HSE06 predicts that Sn on Hf's site next to interstitial O in monoclinic HfO2 in P21/c (charge +1, spin 1/2, about C1 symmetry, nucleus: O with 1 O at 1.37 Å and 2 Hf at 2.16 to 2.55 Å, part of the defect and with the most spin) has an isotropic ¹⁷O hyperfine coupling a of -48.0 MHz, an axial ¹⁷O hyperfine coupling b (A∥ = a + 2b) of -102 MHz, a net spin on the atom (in its Voronoi cell) of 0.551 electrons, a net s spin on the atom (in its PAW sphere) of 0.009 electrons and a net p spin on the atom (in its PAW sphere) of 0.501 electrons.